1. Ni$_2$BiSb (P$\bar{6}$m2, no. 187): r²SCAN (remark: with spin-orbit coupling) energy above competing phases 54 meV/atom
2. Ti5Ge4N3 (R-3m): r²SCAN shear modulus 90 GPa, Young's modulus 230 GPa
3. K$_5$TlBi$_4$Se$_2$S$_8$ (R$\bar{3}$m, no. 166): r2SCAN+rVV10 bulk modulus 43 GPa
4. (10$\bar{1}$1)-oriented LuSc$_2$N surface (P6$_3$/mmc, no. 194): r²SCAN surface energy 1.50 J/m2
5. Mg$_2$VB$_5$ (Cmcm, no. 63): r²SCAN energy of formation -0.30 eV/atom
6. MgZr$_{12}$TlC$_6$Te$_4$ (P$\bar{6}$, no. 174): r²SCAN density 7.20 g/cm³, energy above competing phases 46 meV/atom, cohesive energy 6.18 eV/atom, states at Fermi level 0.20 per eV per atom
7. orthorhombic zinc tin nitride (Pna2$_1$, no. 33): GGA-PBEsol shear modulus 67 GPa, Young's modulus 174 GPa
8. (21$\bar{3}$0)-oriented TiNbTc surface (P3m1, no. 156): r²SCAN surface energy 2.58 J/m2
9. RbTl3Ca8CoTa9NbSbO39 (P1): r²SCAN (remark: the magnetic order is undecided) net moment 0.06 μB/atom
10. La4Si2AsO8Cl (P21/m): r2SCAN+rVV10 bulk modulus 104 GPa
11. Na2Li2Cu6Mg2As4S13 (I222), (211) surface: r²SCAN (remark: may be polar) surface energy 0.44 J/m2
12. CaVO$_3$ (R$\bar{3}$c, no. 167): GGA-PBEsol net moment 0.00 μB/atom
13. Mn$_2$Co$_2$Al (I4/mmm, no. 139): r²SCAN net moment 0.00 μB/atom
14. Na$_5$TlC$_{12}$(BH$_4$)$_2$ (P$\bar{3}$m1, no. 164): r²SCAN shear modulus 45 GPa, Young's modulus 111 GPa
15. BaCaHf$_2$O$_6$ (R3, no. 146): HSE calculated least direct gap 5.92 eV, density 7.55 g/cm³, energy above competing phases 42 meV/atom
16. (010)-oriented LaThNiN surface (Cmcm, no. 63): PET-MAD, on structures that it relaxed and DFT didn't (remark: on the La side of (010), C next to La, H to La and Ni) energy of CH4's fragments side by side by a learned potential, which relaxed the structures -0.72 eV